{"formula": "beta-Si3N4", "case": "Al_{Si}, neutral charge state, 1 unpaired electron, defect concentration 1 × 10²⁰ cm⁻³", "xc": "r²SCAN + T-matrix and Boltzmann transport", "remark": "this method missed its lab check; leaves out scattering by the defect's spin or reorientation; this method makes the pure crystal's conductivity far too high; sensitive to a small gap between the defect's levels", "mean phonon-defect scattering rate τ⁻¹ at 2 THz from the mass perturbation VM alone [ns⁻¹]": 0.00020, "mean phonon-defect scattering rate τ⁻¹ at 3 THz from the mass perturbation VM alone [ns⁻¹]": 0.0014, "mean phonon-defect scattering rate τ⁻¹ at 4 THz from the mass perturbation VM alone [ns⁻¹]": 0.0034, "mean phonon-defect scattering rate τ⁻¹ at 6 THz from the mass perturbation VM alone [ns⁻¹]": 0.023, "mean phonon-defect scattering rate τ⁻¹ at 8 THz from the mass perturbation VM alone [ns⁻¹]": 0.086, "mean phonon-defect scattering rate τ⁻¹ at 12 THz from the mass perturbation VM alone [ns⁻¹]": 0.12}
{"formula": "β-Ga2O3", "sg": "C2/m, #12", "case": "substitutional vanadium impurity at the gallium site, octahedral Ga position, defect charge +2, N_defect = 1 x 10^20 cm^-3, carrier scattering of phonons omitted", "xc": "r²SCAN + T-matrix and Boltzmann transport", "remark": "this method missed its lab check on dopants that give free carriers; the change in the bonds probably reaches beyond the atoms calculated; the longest shear waves are probably too slow", "mean phonon-defect scattering rate τ⁻¹ at 1 THz from the mass perturbation VM alone [ns⁻¹]": 0.0057}
{"formula": "alpha-GaN", "case": "W_{Ga}, defect conc. 1E20/cm3, q = +1, 2 unpaired e⁻, excl. free-carrier scattering", "xc": "HSE06 (partly with r²SCAN force constants) + T-matrix and Boltzmann transport", "remark": "the same calculation in r2SCAN missed its lab check on dopants that give free carriers; leaves out scattering by the defect's spin or reorientation; from a small supercell, whose images affect the defect strongly", "mean phonon-defect scattering rate τ⁻¹ at 1 THz from the mass perturbation VM alone [ns⁻¹]": 0.13, "mean phonon-defect scattering rate τ⁻¹ at 1.5 THz from the mass perturbation VM alone [ns⁻¹]": 0.82, "mean phonon-defect scattering rate τ⁻¹ at 2 THz from the mass perturbation VM alone [ns⁻¹]": 3.6, "mean phonon-defect scattering rate τ⁻¹ at 3 THz from the mass perturbation VM alone [ns⁻¹]": 66, "mean phonon-defect scattering rate τ⁻¹ at 4 THz from the mass perturbation VM alone [ns⁻¹]": 90, "mean phonon-defect scattering rate τ⁻¹ at 6 THz from the mass perturbation VM alone [ns⁻¹]": 33}
{"formula": "tetragonal rutile SnO2", "case": "Be_{Sn}, 1E20 defects/cm3 of charge -2, Be relaxes away from the ideal site, phonon scattering by carriers not included", "xc": "r²SCAN + T-matrix and Boltzmann transport", "remark": "this method missed its lab check on dopants that give free carriers", "mean phonon-defect scattering rate τ⁻¹ at 1.5 THz from the mass perturbation VM alone [ns⁻¹]": 0.59, "mean phonon-defect scattering rate τ⁻¹ at 2 THz from the mass perturbation VM alone [ns⁻¹]": 1.8, "mean phonon-defect scattering rate τ⁻¹ at 3 THz from the mass perturbation VM alone [ns⁻¹]": 9.3, "mean phonon-defect scattering rate τ⁻¹ at 4 THz from the mass perturbation VM alone [ns⁻¹]": 30, "mean phonon-defect scattering rate τ⁻¹ at 6 THz from the mass perturbation VM alone [ns⁻¹]": 64, "mean phonon-defect scattering rate τ⁻¹ at 8 THz from the mass perturbation VM alone [ns⁻¹]": 38}
{"formula": "zinc-blende GaSb", "sg": "F-43m", "case": "Ta on Ga's site, neutral, 2 unpaired electrons, 1e20 defects/cm³", "xc": "r²SCAN + T-matrix and Boltzmann transport", "remark": "this method missed its lab check; leaves out scattering by the defect's spin or reorientation", "mean phonon-defect scattering rate τ⁻¹ at 0.5 THz from the mass perturbation VM alone [ns⁻¹]": 0.054, "mean phonon-defect scattering rate τ⁻¹ at 1 THz from the mass perturbation VM alone [ns⁻¹]": 2.1, "mean phonon-defect scattering rate τ⁻¹ at 1.5 THz from the mass perturbation VM alone [ns⁻¹]": 39, "mean phonon-defect scattering rate τ⁻¹ at 2 THz from the mass perturbation VM alone [ns⁻¹]": 18, "mean phonon-defect scattering rate τ⁻¹ at 3 THz from the mass perturbation VM alone [ns⁻¹]": 3.6}
{"formula": "bixbyite In2O3", "sg": "Ia-3, #206", "case": "B_{In}, B displaced from the C2 In site on relaxation, q = +2, without phonon-carrier scattering, 1×10²⁰ defects/cm³", "xc": "HSE06 (partly with r²SCAN force constants) + T-matrix and Boltzmann transport", "remark": "the same calculation in r2SCAN missed its lab check on dopants that give free carriers", "mean phonon-defect scattering rate τ⁻¹ at 0.5 THz from the mass perturbation VM alone [ns⁻¹]": 0.012, "mean phonon-defect scattering rate τ⁻¹ at 1 THz from the mass perturbation VM alone [ns⁻¹]": 0.17, "mean phonon-defect scattering rate τ⁻¹ at 1.5 THz from the mass perturbation VM alone [ns⁻¹]": 0.80, "mean phonon-defect scattering rate τ⁻¹ at 2 THz from the mass perturbation VM alone [ns⁻¹]": 2.3, "mean phonon-defect scattering rate τ⁻¹ at 3 THz from the mass perturbation VM alone [ns⁻¹]": 11, "mean phonon-defect scattering rate τ⁻¹ at 4 THz from the mass perturbation VM alone [ns⁻¹]": 35}
{"formula": "C", "sg": "Fd-3m", "case": "Bi on C's site, neutral, 1 unpaired electron, 1e20 defects/cm³", "xc": "r²SCAN + T-matrix and Boltzmann transport", "remark": "this method missed its lab check; leaves out scattering by the defect's spin or reorientation", "mean phonon-defect scattering rate τ⁻¹ at 4 THz from the mass perturbation VM alone [ns⁻¹]": 44, "mean phonon-defect scattering rate τ⁻¹ at 6 THz from the mass perturbation VM alone [ns⁻¹]": 1500, "mean phonon-defect scattering rate τ⁻¹ at 8 THz from the mass perturbation VM alone [ns⁻¹]": 180, "mean phonon-defect scattering rate τ⁻¹ at 12 THz from the mass perturbation VM alone [ns⁻¹]": 70, "mean phonon-defect scattering rate τ⁻¹ at 16 THz from the mass perturbation VM alone [ns⁻¹]": 53, "mean phonon-defect scattering rate τ⁻¹ at 24 THz from the mass perturbation VM alone [ns⁻¹]": 76}
{"formula": "wurtzite ZnO", "sg": "P63mc, #186", "case": "Pb_{Zn}, 1 × 10²⁰ neutral defects per cubic centimeter", "xc": "r²SCAN + T-matrix and Boltzmann transport", "remark": "this method missed its lab check; the longest shear waves are probably too slow", "mean phonon-defect scattering rate τ⁻¹ at 0.5 THz from the mass perturbation VM alone [ns⁻¹]": 0.064, "mean phonon-defect scattering rate τ⁻¹ at 1 THz from the mass perturbation VM alone [ns⁻¹]": 1.3}
{"formula": "MgO", "sg": "Fm-3m", "case": "Cr on Mg's site, neutral, 4 unpaired electrons, 1e20 defects/cm³", "xc": "r²SCAN + T-matrix and Boltzmann transport", "remark": "this method missed its lab check; leaves out scattering by the defect's spin or reorientation", "mean phonon-defect scattering rate τ⁻¹ at 2 THz from the mass perturbation VM alone [ns⁻¹]": 0.13, "mean phonon-defect scattering rate τ⁻¹ at 3 THz from the mass perturbation VM alone [ns⁻¹]": 0.88, "mean phonon-defect scattering rate τ⁻¹ at 4 THz from the mass perturbation VM alone [ns⁻¹]": 4.2, "mean phonon-defect scattering rate τ⁻¹ at 6 THz from the mass perturbation VM alone [ns⁻¹]": 87, "mean phonon-defect scattering rate τ⁻¹ at 8 THz from the mass perturbation VM alone [ns⁻¹]": 46, "mean phonon-defect scattering rate τ⁻¹ at 12 THz from the mass perturbation VM alone [ns⁻¹]": 16}
{"formula": "zinc-blende ZnSe", "sg": "F-43m", "case": "P on Se's site, charge -1, no free-carrier scattering, 1e20 defects/cm³", "xc": "PBEsol (partly with r²SCAN force constants) + T-matrix and Boltzmann transport", "remark": "the same calculation in r2SCAN missed its lab check on dopants that give free carriers", "mean phonon-defect scattering rate τ⁻¹ at 0.5 THz from the mass perturbation VM alone [ns⁻¹]": 0.010, "mean phonon-defect scattering rate τ⁻¹ at 1 THz from the mass perturbation VM alone [ns⁻¹]": 0.19, "mean phonon-defect scattering rate τ⁻¹ at 1.5 THz from the mass perturbation VM alone [ns⁻¹]": 1.4, "mean phonon-defect scattering rate τ⁻¹ at 2 THz from the mass perturbation VM alone [ns⁻¹]": 7.1, "mean phonon-defect scattering rate τ⁻¹ at 3 THz from the mass perturbation VM alone [ns⁻¹]": 12}
{"formula": "cubic ZnTe", "sg": "F-43m, #216", "case": "C_{Te}, charge state -2, free-carrier scattering neglected, defect concentration 1 × 10²⁰ cm⁻³", "xc": "PBEsol (partly with r²SCAN force constants) + T-matrix and Boltzmann transport", "remark": "the same calculation in r2SCAN missed its lab check on dopants that give free carriers", "mean phonon-defect scattering rate τ⁻¹ at 0.5 THz from the mass perturbation VM alone [ns⁻¹]": 0.074, "mean phonon-defect scattering rate τ⁻¹ at 1 THz from the mass perturbation VM alone [ns⁻¹]": 1.3, "mean phonon-defect scattering rate τ⁻¹ at 1.5 THz from the mass perturbation VM alone [ns⁻¹]": 9.6, "mean phonon-defect scattering rate τ⁻¹ at 2 THz from the mass perturbation VM alone [ns⁻¹]": 32}
{"formula": "3C-SiC", "case": "W_{Si}, defect charge +1, spin moment 1 μB, 1×10²⁰ defects per cm³, phonon-electron scattering not included", "xc": "HSE06 (partly with r²SCAN force constants) + T-matrix and Boltzmann transport", "remark": "the same calculation in r2SCAN missed its lab check on dopants that give free carriers; leaves out scattering by the defect's spin or reorientation; from a small supercell, whose images affect the defect strongly; the force constants are rough", "mean phonon-defect scattering rate τ⁻¹ at 2 THz from the mass perturbation VM alone [ns⁻¹]": 3.2, "mean phonon-defect scattering rate τ⁻¹ at 3 THz from the mass perturbation VM alone [ns⁻¹]": 39, "mean phonon-defect scattering rate τ⁻¹ at 4 THz from the mass perturbation VM alone [ns⁻¹]": 600, "mean phonon-defect scattering rate τ⁻¹ at 6 THz from the mass perturbation VM alone [ns⁻¹]": 140, "mean phonon-defect scattering rate τ⁻¹ at 8 THz from the mass perturbation VM alone [ns⁻¹]": 66, "mean phonon-defect scattering rate τ⁻¹ at 12 THz from the mass perturbation VM alone [ns⁻¹]": 63}